interfacial diffusion of Ga at the Cu(111)/TaN(0001) coincidence interface with N-terminated WC-type TaN (periodic interface cell with 4:3 surface cells, 30° between the lattices, TaN strain -0.6% × -0.6%) was studied in RPBE (remark: the same calculation in r2SCAN missed its lab check; an idealized interface), where its E_seg relative to the most stable bulk Cu site (negative = bound) equals -0.06 eV. C diffusion along the Σ9 (111)/(-1-15)[1-10] asymmetric tilt grain boundary in fcc Cu was studied in GGA-PBEsol (remark: the same calculation in r2SCAN missed its lab check; metastable, as the host can rebuild around the defect), where its E_seg relative to the most stable bulk Cu site (negative = bound) equals -0.70 eV.